Relaxed structures from a DFT study of these cases:
- interstitial P in AuAl2 (Fm-3m); P takes a site of Au and pushes that atom out
- a neutral Al vacancy in AuAl2 (Fm-3m)
- P trapped at a vacancy of Al in AuAl2 (Fm-3m)
- a neutral Au vacancy in AuAl2 (Fm-3m)
- P trapped at a vacancy of Au in AuAl2 (Fm-3m)
- P migration by the interstitial mechanism in AuAl2 (Fm-3m); at rest P takes a site of Au and pushes that atom out

They can include metastable forms, forms that only their symmetry keeps from distorting, and reference structures, such as a clean host or a free molecule. Many lattices were held, and may come from another functional. Learned potentials proposed many of the starting structures, and made any amorphous part.

A supercell (64 Al, 32 Au and 1 P atoms), relaxed in r2SCAN:
97
Lattice="0 -12.0103 0 -12.0103 0 0 0 0 -12.0103" pbc="T T T"
Au -3.004 -9.008 -12.001
Au -5.998 -5.997 -11.976
Au -0.008 -5.998 -11.976
Au -9.009 -3.002 -12.001
Au -5.999 -0.007 -11.976
Au -0.009 -0.007 -11.976
P -9.009 -9.008 -11.587
Al -4.486 -10.509 -10.5
Al -1.522 -10.509 -10.5
Al -4.486 -7.506 -10.5
Al -1.521 -7.506 -10.5
Al -10.51 -4.485 -10.5
Al -7.507 -4.484 -10.5
Al -4.493 -4.493 -10.506
Al -1.513 -4.492 -10.506
Al -10.51 -1.52 -10.5
Al -7.507 -1.52 -10.499
Al -4.494 -1.512 -10.506
Al -1.513 -1.512 -10.506
Al -10.56 -10.559 -10.447
Al -7.459 -10.558 -10.448
Al -10.56 -7.456 -10.447
Al -7.458 -7.457 -10.447
Au -5.993 -9.007 -9.008
Au -0.015 -9.008 -9.009
Au -9.009 -5.991 -9.008
Au -3.003 -6.003 -9.008
Au -6.004 -3.003 -9.007
Au -0.003 -3.002 -9.008
Au -9.009 -0.014 -9.008
Au -3.003 -0.002 -9.007
Al -10.523 -10.521 -7.523
Al -7.495 -10.521 -7.524
Al -4.494 -10.507 -7.505
Al -1.513 -10.507 -7.505
Al -10.523 -7.494 -7.524
Al -7.495 -7.494 -7.523
Al -4.494 -7.508 -7.505
Al -1.513 -7.508 -7.505
Al -10.508 -4.493 -7.505
Al -7.509 -4.493 -7.505
Al -4.493 -4.493 -7.512
Al -1.513 -4.492 -7.513
Al -10.508 -1.512 -7.505
Al -7.509 -1.512 -7.505
Al -4.494 -1.512 -7.512
Al -1.514 -1.512 -7.512
Au -9.009 -9.007 -6.062
Au -3.004 -9.007 -5.992
Au -5.992 -5.99 -6.034
Au -0.016 -5.99 -6.035
Au -9.009 -3.002 -5.992
Au -3.003 -3.003 -5.997
Au -5.992 -0.014 -6.035
Au -0.016 -0.014 -6.035
Al -10.518 -10.517 -4.604
Al -7.499 -10.517 -4.604
Al -10.518 -7.498 -4.604
Al -7.499 -7.498 -4.604
Al -4.497 -10.534 -4.528
Al -1.51 -10.534 -4.528
Al -4.497 -7.481 -4.527
Al -1.51 -7.481 -4.528
Al -10.535 -4.496 -4.528
Al -7.482 -4.496 -4.528
Al -4.505 -4.503 -4.503
Al -1.503 -4.503 -4.504
Al -10.536 -1.509 -4.528
Al -7.482 -1.509 -4.528
Al -4.505 -1.501 -4.504
Al -1.503 -1.501 -4.504
Au -5.979 -9.008 -3.044
Au -0.028 -9.008 -3.044
Au -9.009 -5.977 -3.044
Au -3.003 -6.002 -3.004
Au -6.004 -3.002 -3.004
Au -0.004 -3.002 -3.005
Au -9.009 -0.027 -3.044
Au -3.003 -0.003 -3.004
Au -9.008 -9.007 -2.051
Al -10.784 -10.782 -1.693
Al -7.233 -10.783 -1.694
Al -10.785 -7.232 -1.694
Al -7.233 -7.231 -1.694
Al -4.459 -10.51 -1.496
Al -1.548 -10.51 -1.495
Al -4.459 -7.505 -1.496
Al -1.548 -7.505 -1.495
Al -10.511 -4.457 -1.495
Al -7.506 -4.457 -1.495
Al -4.501 -4.5 -1.5
Al -1.506 -4.5 -1.5
Al -10.511 -1.547 -1.496
Al -7.506 -1.547 -1.495
Al -4.501 -1.505 -1.5
Al -1.506 -1.505 -1.5
Au -3.003 -3.002 -0.004

A supercell (64 Al, 32 Au and 1 P atoms), relaxed in r2SCAN:
97
Lattice="0 -12.0103 0 -12.0103 0 0 0 0 -12.0103" pbc="T T T"
Al -7.354 -7.321 -10.658
Al -7.465 -10.669 -10.548
Al -10.56 -10.56 -10.497
Al -4.494 -10.522 -10.534
Al -1.519 -10.519 -10.52
Al -10.636 -7.473 -10.529
Al -4.474 -7.488 -10.537
Al -1.531 -7.505 -10.518
Al -10.521 -4.496 -10.535
Al -7.482 -4.468 -10.536
Al -4.476 -4.481 -10.509
Al -1.506 -4.501 -10.506
Al -10.521 -1.524 -10.524
Al -7.497 -1.54 -10.52
Al -4.492 -1.511 -10.507
Al -1.498 -1.5 -10.5
P -8.691 -8.771 -9.339
Au -3.013 -12.008 -9.011
Au -5.965 -9.009 -9.013
Au -0.052 -9.017 -9.001
Au -9.007 -5.951 -9.011
Au -3.007 -6.003 -9.009
Au -12.008 -3.016 -9.011
Au -5.994 -3.009 -9.009
Au -9.017 -0.069 -9
Al -7.519 -10.559 -7.458
Al -10.532 -10.535 -7.485
Al -4.505 -10.523 -7.498
Al -1.515 -10.524 -7.496
Al -10.547 -7.515 -7.47
Al -4.497 -7.49 -7.499
Al -1.517 -7.501 -7.499
Al -10.524 -4.505 -7.494
Al -7.483 -4.496 -7.497
Al -4.495 -4.501 -7.509
Al -1.502 -4.509 -7.513
Al -10.526 -1.52 -7.492
Al -7.494 -1.524 -7.497
Al -4.502 -1.504 -7.512
Al -1.5 -1.501 -7.519
Al -7.488 -7.475 -7.385
Au -9.016 -9.017 -5.956
Au -3.014 -9.01 -6.014
Au -5.985 -5.99 -5.982
Au -0.008 -6.004 -5.999
Au -9.007 -3.016 -6.01
Au -2.997 -3.001 -6.015
Au -5.998 -0.01 -5.998
Au -0.007 -0.009 -6
Al -10.521 -10.524 -4.493
Al -7.498 -10.519 -4.488
Al -4.502 -10.508 -4.505
Al -1.499 -10.501 -4.509
Al -10.518 -7.501 -4.49
Al -7.5 -7.505 -4.476
Al -4.495 -7.516 -4.502
Al -1.497 -7.522 -4.511
Al -10.505 -4.509 -4.505
Al -7.512 -4.501 -4.502
Al -4.486 -4.492 -4.508
Al -1.496 -4.497 -4.512
Al -10.5 -1.501 -4.508
Al -7.518 -1.5 -4.51
Al -4.492 -1.5 -4.512
Al -1.498 -1.503 -4.509
Au -9.007 -12.007 -2.995
Au -2.995 -12.007 -3.012
Au -12.004 -9.011 -2.994
Au -5.997 -9.012 -3.001
Au -9.008 -6.004 -3
Au -2.987 -6.007 -3.021
Au -12.002 -3.001 -3.011
Au -6.003 -2.992 -3.022
Al -10.518 -10.522 -1.503
Al -7.484 -10.522 -1.513
Al -4.493 -10.512 -1.515
Al -1.502 -10.508 -1.505
Al -10.518 -7.491 -1.51
Al -7.481 -7.488 -1.533
Al -4.477 -7.512 -1.531
Al -1.506 -7.516 -1.513
Al -10.509 -4.501 -1.512
Al -7.508 -4.482 -1.532
Al -4.459 -4.464 -1.548
Al -1.5 -4.492 -1.521
Al -10.506 -1.504 -1.506
Al -7.511 -1.511 -1.516
Al -4.483 -1.508 -1.524
Al -1.495 -1.5 -1.515
Au -5.93 -5.934 -0.078
Au -9.004 -9.008 -0.043
Au -3.006 -9.012 -0.011
Au -0.026 -5.989 -0.024
Au -9.009 -3.008 -0.014
Au -2.985 -2.992 -0.005
Au -5.977 -0.036 -0.031
Au -0.009 -0.01 -0.01

A supercell (64 Al, 32 Au and 1 P atoms), relaxed in r2SCAN:
97
Lattice="0 -12.0103 0 -12.0103 0 0 0 0 -12.0103" pbc="T T T"
Au -3.003 -9.007 -11.998
Au -9.008 -3.002 -11.998
Au -3.003 -3.002 -12
Al -10.565 -10.563 -10.523
Al -7.453 -10.562 -10.524
Al -4.485 -10.526 -10.516
Al -1.521 -10.526 -10.517
Al -10.566 -7.45 -10.524
Al -7.452 -7.45 -10.523
Al -4.486 -7.488 -10.517
Al -1.521 -7.488 -10.517
Al -10.527 -4.485 -10.517
Al -7.489 -4.484 -10.516
Al -4.51 -4.509 -10.51
Al -1.496 -4.509 -10.51
Al -10.527 -1.52 -10.517
Al -7.489 -1.52 -10.516
Al -4.51 -1.496 -10.51
Al -1.496 -1.496 -10.51
Au -5.974 -9.008 -9.026
Au -0.032 -9.008 -9.026
Au -9.008 -5.973 -9.026
Au -3.003 -6.006 -9.008
Au -6.006 -3.003 -9.008
Au 0 -3.003 -9.009
Au -9.008 -0.032 -9.026
Au -3.003 0.001 -9.008
Au -9.009 -9.007 -8.868
Al -4.5 -10.522 -7.495
Al -1.507 -10.522 -7.495
Al -4.5 -7.493 -7.495
Al -1.507 -7.493 -7.495
Al -10.523 -4.499 -7.495
Al -7.494 -4.499 -7.495
Al -4.496 -4.496 -7.511
Al -1.51 -4.495 -7.512
Al -10.523 -1.506 -7.495
Al -7.494 -1.506 -7.495
Al -4.496 -1.509 -7.511
Al -1.51 -1.509 -7.512
Al -10.589 -10.588 -7.41
Al -7.428 -10.588 -7.41
Al -10.589 -7.427 -7.41
Al -7.428 -7.427 -7.41
Au -3.003 -9.007 -6.015
Au -5.969 -5.969 -5.968
Au -0.037 -5.968 -5.969
Au -9.008 -3.002 -6.015
Au -3.003 -3.003 -6.005
Au -5.969 -0.036 -5.968
Au -0.037 -0.036 -5.968
Au -9.009 -9.007 -5.939
Al -10.53 -10.529 -4.506
Al -7.487 -10.529 -4.505
Al -4.492 -10.503 -4.498
Al -1.515 -10.504 -4.499
Al -10.53 -7.485 -4.506
Al -7.487 -7.486 -4.505
Al -4.492 -7.511 -4.498
Al -1.515 -7.51 -4.499
Al -10.505 -4.49 -4.499
Al -7.511 -4.49 -4.499
Al -4.487 -4.485 -4.479
Al -1.519 -4.486 -4.479
Al -10.504 -1.513 -4.498
Al -7.512 -1.513 -4.498
Al -4.486 -1.518 -4.479
Al -1.52 -1.518 -4.479
Au -9.008 -12.005 -2.994
Au -3.003 -12.007 -2.99
Au -12.008 -9.007 -2.996
Au -6.01 -9.007 -2.994
Au -9.008 -6.007 -2.996
Au -3.004 -6.007 -2.99
Au -12.009 -3.002 -2.99
Au -6.008 -3.001 -2.99
Al -10.549 -10.546 -1.57
Al -7.471 -10.545 -1.567
Al -10.55 -7.466 -1.572
Al -7.469 -7.466 -1.569
Al -4.485 -10.503 -1.501
Al -1.522 -10.503 -1.501
Al -4.485 -7.511 -1.501
Al -1.522 -7.511 -1.501
Al -10.504 -4.483 -1.501
Al -7.512 -4.483 -1.501
Al -4.501 -4.5 -1.493
Al -1.505 -4.5 -1.494
Al -10.504 -1.52 -1.501
Al -7.513 -1.52 -1.501
Al -4.501 -1.504 -1.493
Al -1.505 -1.504 -1.493
P -9.011 -9.004 -0.217
Au -11.996 -11.995 -0.021
Au -6.021 -11.995 -0.02
Au -11.996 -6.019 -0.021
Au -6.021 -6.019 -0.02

A supercell (63 Al, 32 Au and 1 P atoms), relaxed in r2SCAN:
96
Lattice="0 -12.0103 0 -12.0103 0 0 0 0 -12.0103" pbc="T T T"
Au -6.008 -12.005 -12.004
Au -3.008 -9.004 -12.004
Au -12.004 -6.01 -12.004
Au -9.003 -3.009 -12.004
Al -10.523 -10.524 -10.523
Al -7.51 -10.507 -10.507
Al -4.512 -10.5 -10.5
Al -1.515 -10.509 -10.508
Al -10.506 -7.511 -10.506
Al -7.506 -7.507 -10.516
Al -4.505 -7.503 -10.506
Al -1.501 -7.507 -10.506
Al -10.499 -4.514 -10.5
Al -7.501 -4.507 -10.506
Al -4.489 -4.49 -10.523
Al -1.486 -4.506 -10.507
Al -10.507 -1.517 -10.507
Al -7.505 -1.501 -10.506
Al -4.504 -1.487 -10.507
Al -1.5 -1.502 -10.452
Au -3.008 -12.004 -9.003
Au -6.007 -9.005 -9.005
Au -0.002 -9.017 -9.016
Au -9.004 -6.009 -9.004
Au -2.999 -5.996 -9.016
Au -12.003 -3.01 -9.004
Au -5.995 -3 -9.016
Au -9.016 -0.003 -9.016
Al -10.506 -10.507 -7.51
Al -7.505 -10.517 -7.506
Al -4.506 -10.507 -7.502
Al -1.5 -10.507 -7.506
Al -10.515 -7.507 -7.506
Al -7.505 -7.507 -7.506
Al -4.496 -7.507 -7.506
Al -1.501 -7.507 -7.506
Al -10.505 -4.507 -7.502
Al -7.505 -4.497 -7.506
Al -4.505 -4.506 -7.51
Al -1.5 -4.506 -7.506
Al -10.506 -1.502 -7.506
Al -7.506 -1.502 -7.506
Al -4.505 -1.501 -7.506
Al -1.5 -1.502 -7.508
Au -12.004 -12.006 -6.009
Au -9.004 -9.005 -6.008
Au -2.999 -9.017 -5.996
Au -6.007 -6.009 -6.008
Au -0.002 -5.997 -5.996
Au -9.016 -3 -5.996
Au -3.007 -3.008 -6.009
Au -5.995 -0.003 -5.996
Al -1.5 -1.503 -4.559
Al -10.499 -10.501 -4.513
Al -7.501 -10.507 -4.506
Al -4.489 -10.524 -4.489
Al -1.485 -10.508 -4.505
Al -10.506 -7.503 -4.506
Al -7.505 -7.507 -4.496
Al -4.505 -7.511 -4.506
Al -1.5 -7.507 -4.506
Al -10.522 -4.49 -4.49
Al -7.51 -4.507 -4.506
Al -4.512 -4.513 -4.513
Al -1.515 -4.506 -4.505
Al -10.506 -1.487 -4.505
Al -7.505 -1.502 -4.506
Al -4.504 -1.516 -4.505
Au -9.003 -12.005 -3.008
Au -12.003 -9.005 -3.009
Au -5.995 -9.017 -2.999
Au -9.016 -5.997 -2.999
Au -3.007 -6.009 -3.008
Au -6.008 -3.009 -3.009
Au -0.009 -2.993 -2.992
Au -2.992 -0.011 -2.991
Al -10.507 -10.508 -1.516
Al -7.506 -10.507 -1.501
Al -4.504 -10.508 -1.486
Al -1.501 -10.454 -1.501
Al -10.506 -7.507 -1.501
Al -7.506 -7.507 -1.501
Al -4.505 -7.506 -1.501
Al -1.5 -7.508 -1.501
Al -1.5 -4.559 -1.501
Al -10.507 -4.506 -1.485
Al -7.505 -4.506 -1.501
Al -4.504 -4.506 -1.516
Al -10.452 -1.502 -1.501
Al -7.506 -1.502 -1.501
Al -4.558 -1.502 -1.501
P -1.501 -1.502 -1.502
Au -9.016 -9.017 -0.002
Au -5.995 -5.997 -0.003
Au -2.991 -2.992 -0.01
Au -0.01 -0.011 -0.011

A supercell (64 Al, 31 Au and 1 P atoms), relaxed in r2SCAN:
96
Lattice="0 -12.0103 0 -12.0103 0 0 0 0 -12.0103" pbc="T T T"
Al -10.476 -10.474 -10.476
Al -7.488 -10.508 -10.508
Al -4.525 -10.508 -10.508
Al -1.539 -10.473 -10.474
Al -10.508 -7.487 -10.508
Al -7.51 -7.508 -10.515
Al -4.503 -7.509 -10.516
Al -1.504 -7.488 -10.509
Al -10.509 -4.524 -10.508
Al -7.51 -4.502 -10.516
Al -4.504 -4.503 -10.515
Al -1.504 -4.524 -10.509
Al -10.474 -1.537 -10.475
Al -7.489 -1.503 -10.508
Al -4.525 -1.504 -10.508
Al -1.541 -1.539 -10.473
Au -6.006 -9.008 -9.007
Au -0.001 -9.031 -9.031
Au -9.008 -6.005 -9.007
Au -3.004 -6.006 -9.008
Au -6.006 -3.003 -9.007
Au -0.002 -2.981 -9.031
Au -9.031 0 -9.031
Au -2.982 0 -9.031
Al -10.508 -10.508 -7.488
Al -7.51 -10.516 -7.509
Al -4.502 -10.516 -7.509
Al -1.504 -10.508 -7.489
Al -10.517 -7.509 -7.51
Al -7.507 -7.507 -7.507
Al -4.505 -7.507 -7.507
Al -1.495 -7.509 -7.51
Al -10.517 -4.501 -7.509
Al -7.507 -4.504 -7.506
Al -4.505 -4.505 -7.507
Al -1.496 -4.502 -7.509
Al -10.509 -1.503 -7.489
Al -7.51 -1.494 -7.509
Al -4.503 -1.495 -7.509
Al -1.504 -1.503 -7.488
Au -9.008 -9.007 -6.006
Au -3.004 -9.007 -6.007
Au -6.006 -6.006 -6.005
Au -0.001 -6.005 -6.006
Au -9.008 -3.003 -6.006
Au -3.004 -3.003 -6.006
Au -6.006 0 -6.006
Au -0.001 0 -6.006
Al -10.509 -10.508 -4.525
Al -7.51 -10.516 -4.503
Al -4.503 -10.515 -4.503
Al -1.504 -10.508 -4.525
Al -10.517 -7.509 -4.503
Al -7.508 -7.506 -4.505
Al -4.505 -7.508 -4.505
Al -1.496 -7.509 -4.503
Al -10.516 -4.502 -4.503
Al -7.508 -4.504 -4.505
Al -4.505 -4.504 -4.505
Al -1.496 -4.503 -4.503
Al -10.509 -1.503 -4.524
Al -7.51 -1.495 -4.503
Al -4.504 -1.496 -4.503
Al -1.504 -1.503 -4.525
Au -6.007 -9.007 -3.004
Au -0.001 -9.03 -2.982
Au -9.008 -6.005 -3.004
Au -3.005 -6.006 -3.004
Au -6.007 -3.003 -3.004
Au -0.001 -2.982 -2.983
Au -9.031 0 -2.982
Au -2.983 0 -2.983
Al -10.473 -10.472 -1.541
Al -7.489 -10.508 -1.503
Al -4.525 -10.508 -1.504
Al -1.541 -10.47 -1.541
Al -10.509 -7.487 -1.504
Al -7.51 -7.508 -1.495
Al -4.504 -7.508 -1.495
Al -1.504 -7.488 -1.504
Al -10.509 -4.524 -1.504
Al -7.51 -4.502 -1.495
Al -4.504 -4.503 -1.496
Al -1.504 -4.524 -1.504
Al -10.471 -1.541 -1.542
Al -7.489 -1.503 -1.504
Al -4.525 -1.503 -1.504
Al -1.545 -1.543 -1.544
Au -9.03 -9.029 0
Au -2.983 -9.029 -0.001
Au -6.007 -6.005 0
Au -0.001 -6.005 -0.001
Au -9.031 -2.982 -0.001
Au -2.984 -2.983 -0.001
Au -6.006 -0.001 -0.001
P -0.005 -0.002 -0.007
